Task: estimate the DFT-r2SCAN result for BaCu2Ge in Pmmn.
Answer: bulk modulus B 58 GPa